Crystal  System  Theory  Remark  Most stable defect charge state with the Fermi energy at the valence-band maximum of Al0.25Ga0.75N [e]  Stable charge state at the CBM of Al0.25Ga0.75N [e]
near-interface Ga vacancy, Si3N4 on the polar faces of Al0.25Ga0.75N  5.8 Å into the Al0.25Ga0.75N from interface 1, the metal face, (0001), of Al0.25Ga0.75N against Si3N4, at a site bonded to 4 N  r2SCAN  one site in one model; shallow levels aren't counted; the defect moves or rebonds away from this site  3  -3